According to harmonic phonons (r²SCAN, with PBE+U's Born charges), Ca4MnO6 [R-3c] (element: Ca) has a square root of the one-axis MSD of calcium atoms at 0 K calculated with the r²SCAN functional of 0.0462 Å and a square root of the one-axis MSD of calcium atoms at 298 K calculated with the r²SCAN functional of 0.077 Å.